First-principles data

Cr₂N₄NbW₄Zr (I4mm, #107) by PBEsol => density of states within about 0.4 eV of the Fermi level 0.351 states/eV per atom, energy of mixing from NbW2CrN2 and ZrW2CrN2 in the P4mm structure -0.908 meV/atom
AgAl₃Au₂Sc₃ (P31c, #159) by r2SCAN => density of states within about 0.4 eV of the Fermi level 0.360 states/eV per atom
Ge₂Sn(001) slab (Imma, #74), 6.0 Å film, hydrogen-capped by r2SCAN+rVV10 => ionization potential 4.58 eV
NbNiRh(010) slab (Amm2, #38), 5.4 Å film by mBEEF => calculated band gap 0.00 eV
AlGa₂Li₃O₆ (C2/m, #12), Zn substituting for Li (Zn(Li)) (site 2 of 2), 1 in 12 by r2SCAN => lattice constant a 5.022 Å, lattice constant b 8.697 Å, lattice constant c 5.105 Å, mean distance from the doped site to its 6 nearest neighbours 2.156 Å, change in volume per atom 2.776 %
FeCl3 (P1), Sn substituting for Fe (site 1 of 2), 1 in 8 by rVV10 => lattice constant a 3.779 Å, lattice constant b 6.893 Å, lattice constant c 9.066 Å, mean distance from the doped site to its 4 nearest neighbours 2.465 Å, change in volume per atom 1.721 %
Mg3V2O8 (R-3m), H substituting for O (3-fold site), 1 in 32 by r2SCAN => net spin moment of the cell 1 μB, largest spin moment on one atom 0.759 μB
As₂BaCrNi (I4̄m2, #119), neutral vacant Cr site (Va(Cr)), 25-atom cell, from the pure elements by r2SCAN (remark: doubtful) => formation energy 1.33 eV